one-shot HSE06 on r2SCAN+rVV10 orbitals and geometries gives an isolated slab with 2 metal-atom layers built from bulk P21/c HfO$_2$ in the ($\bar{1}$11) orientation (with 4 H2O taken up on each face per 44 Å² cell) (remark: not checked against measurements) a ΔE vs. bulk m-phase (P21/c) and free H$_2$O at 0 K of -204.0 meV per cation.